Crystal  Case  Theory  Remark  Reactive adsorption energy E<sub>ads</sub> vs. gas-phase adsorbate (more negative = stronger binding) [eV]
acetic acid adsorbed on Si(111), with one H on each top Si atom  coverage 0.87 per nm², reacted: C2H5O2 (with H from the surface, on Si)  RPBE-D3//r2SCAN+rVV10  not checked against measurements; other products may be lower  -0.71